Simulation summary

We ran SevenNet-0 (machine-learned potential) on Si2GeSn (space group P3m1, no. 156) (-1% biaxial strain in the (0001) plane) and found that its lowest optical phonon at the zone centre (negative if imaginary) is 75.40 cm⁻¹.
When InGa2AlO6 (space group Cm, no. 8) is calculated with GGA-PBEsol, the lowest optical phonon at the zone centre (negative if imaginary) is 98.76 cm⁻¹.
We ran PBE+D3(BJ) on beta-indium monoselenide (space group P63/mmc, no. 194) (+1.5% biaxial strain in the (0001) plane, other dimensions held) and found that its lowest optical phonon at the zone centre (negative if imaginary) is 16.48 cm⁻¹.
We ran CHGNet 0.3.0 (machine-learned potential) on antifluorite magnesium stannide and found that its lowest optical phonon at the zone centre (negative if imaginary) is 157.0 cm⁻¹.